DFT results

Formula, Space group, Case, Functional, Calculated height of the onset of absorption above the band gap [eV], Spread of the onset of absorption between polarisations [eV], Absorption coefficient at 589 nm [per μm], Limiting solar efficiency of a film 500 nm thick [%], Refractive index at 589 nm, Birefringence at 589 nm
FeVO3, R-3, "gap: HSE06, wavelength: 589, thickness: 500", "an independent-particle absorption spectrum (r2SCAN+U, shifted to HSE06's gap)", 0.23, 0.13, 7.22, 21.7, 3.47, 0.223
Bi4Se3S3, P21/m, "gap: HSE06, wavelength: 589, thickness: 500", "an independent-particle absorption spectrum (r2SCAN+rVV10, shifted to HSE06's gap)", 0.18, 0.36, 7.12, 24.9, 4.93, 0.739
SrPb2(PF6)F5, P1, "gap: HSE06, wavelength: 589, thickness: 500", "an independent-particle absorption spectrum (r2SCAN+rVV10, shifted to HSE06's gap)", 0.34, 0.10, 0.00, 0.0, 1.63, 0.018
cubic BaSbO3, "Fm-3m, #225", "gap: HSE06, wavelength: 589, thickness: 500", "an independent-particle absorption spectrum (r2SCAN, shifted to HSE06's gap)", 1.23, 0.00, 0.00, 4.1, 2.67, 0.000